First-principles data

At the HSE06-D3(BJ) on r2SCAN+rVV10 geometries level, a parallel bilayer of HfS2 on GaS midway between AbbA BcA and AbbA CaB stacking (site order bottom to top, uppercase = anion, coherently strained layers) (remark: not checked against measurements; sensitive to the layer spacing, which this method didn't relax) shows an energy difference from the AbbA BcA-stacked bilayer of 23.88 meV per unit cell. According to HSE06-D3(BJ) on r2SCAN+rVV10 geometries, a parallel heterobilayer of HfSe2 on GaSe with AbbA CaB stacking (site order bottom to top, uppercase = anion, coherently strained layers) (remark: not checked against measurements; sensitive to the layer spacing, which this method didn't relax) has an energy difference from the AbbA BcA-stacked bilayer of 16.67 meV per unit cell. According to rev-vdW-DF2, a parallel bilayer of SnSe2 on GaSe midway between AbbA BcA and AbbA CaB stacking (site order bottom to top, uppercase = anion, coherently strained layers) (remark: not checked against measurements; sensitive to the choice of valence shells) has an energy difference from the AbbA BcA-stacked bilayer of 17.71 meV per unit cell and an interlayer distance between facing atomic planes of 3.247 Å. According to rev-vdW-DF2, a parallel bilayer of SnS2 on GaSe midway between AbbA BcA and AbbA CaB stacking (site order bottom to top, uppercase = anion, coherently strained layers) (remark: not checked against measurements; sensitive to the choice of valence shells) has an energy difference from the AbbA BcA-stacked bilayer of 19.69 meV per unit cell and an interlayer distance between facing atomic planes of 3.198 Å. According to optB86b-vdW, a parallel heterobilayer of ZrSe2 on GaSe with AbbA CaB stacking (site order bottom to top, uppercase = anion, coherently strained layers) (remark: not checked against measurements; sensitive to the choice of valence shells) has an energy difference from the AbbA BcA-stacked bilayer of 15.77 meV per unit cell and an interlayer distance between facing atomic planes of 3.180 Å. At the DFT (LDA) level, a parallel bilayer of CdBr2 on InSe in AbbA AbC stacking (site order bottom to top, uppercase = anion, coherently strained layers) (remark: not checked against measurements) shows an energy difference from the AbbA BcA-stacked bilayer of 60.88 meV per unit cell, an interlayer distance between facing atomic planes of 3.718 Å and an out-of-plane potential difference (top minus bottom, in vacuum) of 28.7 mV. According to rev-vdW-DF2, a parallel heterobilayer of PtS2 on GaS with AbbA CaB stacking (site order bottom to top, uppercase = anion, coherently strained layers) (remark: not checked against measurements; sensitive to the choice of valence shells) has an energy difference from the AbbA BcA-stacked bilayer of 3.61 meV per unit cell and an interlayer distance between facing atomic planes of 3.000 Å. According to r2SCAN+rVV10, a parallel bilayer of CdI2-type PbCl2 on InSe in AbbA CaB stacking (site order bottom to top, uppercase = anion, coherently strained layers) (remark: not checked against measurements) has an energy difference from the AbbA BcA-stacked bilayer of -6.58 meV per unit cell, an interlayer distance between facing atomic planes of 2.965 Å, an out-of-plane potential difference (top minus bottom, in vacuum) of 26.0 mV, an interlayer C-mode frequency (rigid-layer approximation) of 14.8 cm⁻¹, a layer-breathing mode (LBM) frequency for rigid layers of 23.8 cm⁻¹ and a net number of electrons transferred per unit area from the lower layer to the upper layer of -0.48 ×10¹² cm⁻². At the HSE06-D3(BJ) on r2SCAN+rVV10 geometries level, a parallel heterobilayer of ZrS2 on GaSe with AbbA CaB stacking (site order bottom to top, uppercase = anion, coherently strained layers) (remark: not checked against measurements; sensitive to the layer spacing, which this method didn't relax) shows an energy difference from the AbbA BcA-stacked bilayer of 16.60 meV per unit cell. At the optB86b-vdW level, a parallel bilayer of CdI2-type CaCl2 on InSe midway between AbbA BcA and AbbA CaB stacking (sites lettered from the bottom, anions in capitals, strained to a common lattice) (remark: not checked against measurements; sensitive to the choice of valence shells) shows an energy difference from the AbbA BcA-stacked bilayer of 13.75 meV per unit cell and an interlayer distance between facing atomic planes of 3.181 Å. According to DFT (LDA), a parallel bilayer of SnS2 on GaS midway between AbbA BcA and AbbA CaB stacking (site order bottom to top, uppercase = anion, coherently strained layers) (remark: not checked against measurements) has an energy difference from the AbbA BcA-stacked bilayer of 17.01 meV per unit cell, an interlayer distance between facing atomic planes of 3.077 Å and an out-of-plane potential difference (top minus bottom, in vacuum) of -38.4 mV.